Calculations on Pt1 Sr1 Zn2 (R-3m) with PET-OMat-S (machine-learned potential) yield a K0 of 58 GPa. With PBEsol, we obtain for Al3 Cu1 Ga2 O8 (Imm2) a K0 of 194 GPa. With MACE-MPA-0 (machine-learned potential), we obtain for Ca1 Ge2 Ir1 (R-3m) a K0 of 72 GPa. With r2SCAN, we obtain for Si1 Zr2 (I4/mcm) a K0 of 132 GPa. With PBEsol, we obtain for Mn1 Ni4 (Immm) a K0 of 163 GPa. Calculations on C1 Ge3 Si2 (P3m1) with SevenNet-0 (machine-learned potential) yield a K0 of 82 GPa. With MACE-MPA-0 (machine-learned potential), we obtain for ordered Cs0.5K0.5H (R3m) a K0 of 17 GPa. Calculations on Cu2 S4 Ti1 Zn1 (I-42m) with PET-MAD-S 1.6 (machine-learned potential) yield a K0 of 83 GPa. Calculations on CsRb4AgO2Te (P4/mmm) with PBEsol yield a K0 of 22 GPa. Calculations on Ag3 Ni1 (Pmmm) with MACE-MPA-0 (machine-learned potential) (remark: doubtful: it relaxed to a cell whose proportions differ from the given one's by over 8%) yield a K0 of 98 GPa. Calculations on C2 N1 Nb1 W2 (Amm2) with PBEsol yield a K0 of 379 GPa. With HISS, we obtain for HfZr2Ru3Fe3Si3 (Imm2) a K0 of 240 GPa.